Calculated properties

According to scalar-relativistic r2SCAN, a neutral Li atom interacting with a neutral Cd atom in vacuum (lowest electronic state found, the interaction energy over the bare nuclei's repulsion) (remark: not checked against measurements) has a screening function (1.4 Å apart) of 0.00500, a screening function (1.5 Å apart) of 0.00388, a screening function (1.6 Å apart) of 0.00302, a screening function (1.8 Å apart) of 0.00183, a screening function (2 Å apart) of 0.000975 and a screening function (2.2 Å apart) of 0.000375.
According to rev-vdW-DF2//r2SCAN+rVV10, SF6 adsorbed on hydroxylated monoclinic HfO2(-111), with 2.3 terminal OH, 2.3 bridging OH and 2.3 H2O per nm² (coverage 0.76 per nm², intact) (remark: not checked against measurements) has an adsorption energy (negative if bound) of -0.23 eV.
At the scalar-relativistic LDA level, a neutral Ge atom interacting with a neutral Ta atom in vacuum (lowest electronic state found, head-on collision, by centre-of-mass energy) (remark: not checked against measurements) shows a distance of closest approach (at 300 eV) of 0.885 Å, a distance of closest approach (at 1000 eV) of 0.662 Å and a distance of closest approach (at 3000 eV) of 0.487 Å.
At the rev-vdW-DF2 level, an ordered monolayer of the carboxylic acid C7H6O2 (R-COOH → RCOO* + H*, R = phenyl, H* on a surface anion) on bare α-Al2O3(0001) (3.41 molecules per nm², 2 per cell) (remark: not checked against measurements) shows a reaction energy per molecule (from the uncoated surface and the gas, negative if favourable) of -2.65 eV and a reaction energy per area (from the uncoated surface and the gas, negative if favourable) of -9.0 eV/nm².
According to PBEsol on r2SCAN geometries, the intrinsic stacking fault on (111) in a random zinc-blende In0.5Ga0.5P alloy (without segregation) (remark: the same calculation in r2SCAN missed its lab check) has a fault energy of 22.5 mJ/m².
At the DFT-HSE06 level, a H interstitial (H_i) in rhombohedral MoS2 (remark: a lower state may be missing; a charge may not be stable; not checked against measurements) shows a zero phonon line (hole capture at charge 0) of 0.93 eV and a relaxation energy (hole capture at charge 0) of 0.67 eV.
According to r2SCAN+rVV10, Ti-site-substituted SrTiO3 in the perovskite structure (1 Zr per 4 f.u.) ((001) film at -2% biaxial strain, space group P4) (remark: not checked against measurements; for one orientation of the dopants) has a largest displacement of O from its ideal site of 0.44 Å.
According to r2SCAN+rVV10, a Ta atom (bonded to 4 N) of gaseous (tert-butylimido)tris(ethylmethylamido)tantalum (Ta(NtBu)(NEtMe)3) (isolated molecule) has a shortest bond length Ta-N of 1.78 Å and a longest bond length Ta-N of 2.02 Å.
According to RPBE on rescaled PBEsol geometries, cleavage along a (0001) plane doped with Ga at Co sites in Co (P63/mmc) (4.78 Ga per nm² or 1 per 4 primitive cells of the plane, neutral cell, cut between atomic planes 1.98 Å apart) (remark: not checked against measurements) has a relaxed work of separation (both faces together) of 3.11 J/m².
According to ωB97X-D3(BJ), gaseous SeOCl⁺ (singlet, cation of: chlorooxoselenium) has a zero-point energy of 0.119 eV.
According to HSE06 on r2SCAN geometries, an In atom (bonded to 5 O; 3.47 Å from the defect) at an O vacancy (charge +2; the missing O was bonded to 2 In and 2 Zn; nearest metals Zn at 2.3 Å, In at 2.5 Å, In at 2.7 Å, Zn at 3.1 Å and Zn at 3.2 Å) in amorphous In-Zn oxide (In:Zn = 1:1) (remark: such values missed their lab check, which had only other elements; a learned potential made the glass) has a quadrupole coupling C_Q of ¹¹⁵In of -328 MHz.
At the LAK on r2SCAN geometries level, an In atom (bonded to 6 O at 2.08 to 2.31 Å) in InGaZnO4 (amorphous, low density, 4.75 g/cm³) (defect-free, quenched sample 7) (remark: such values missed their lab check, which had only other elements; a learned potential made the glass) shows a quadrupole coupling C_Q of ¹¹⁵In of 143 MHz.